Simulation summary

| formula | symmetry | method | result |
|---|---|---|---|
| Mo₃Ta₂Ti | Cmm2 | HSE12s | DOS within ~0.2 eV of E_F 0.837 states/eV per atom |
| AlCuCoW | P4mm | HSE06 hybrid DFT | DOS within ~0.2 eV of E_F 0.321 states/eV per atom; mean Fermi speed 5.884 10⁵ m/s |
| Al₅Si | Cmmm | WC | DOS within ~0.2 eV of E_F 0.392 states/eV per atom |
| IrPt₃Si₂ | Cm | vdW-DF3-opt2 | DOS within ~0.2 eV of E_F 0.183 states/eV per atom |
| GaNiRuZr | F4̄3m | HSE06 hybrid DFT | DOS within ~0.2 eV of E_F 0.590 states/eV per atom; mean Fermi speed 4.462 10⁵ m/s; elastic stiffness c11 148.6 GPa; elastic stiffness c12 204.8 GPa; elastic stiffness c44 82.32 GPa |
| ordered CGe₀.₄Si₀.₆ | Imm2 | DFT-LDA | DOS within ~0.2 eV of E_F 0.301 states/eV per atom |
| Zn₂Ti₆C | P4/mmm | DFT-LDA | DOS within ~0.2 eV of E_F 0.922 states/eV per atom |
| MoGeSi | C2/c | r2SCAN+SOC | DOS within ~0.2 eV of E_F 0.240 states/eV per atom |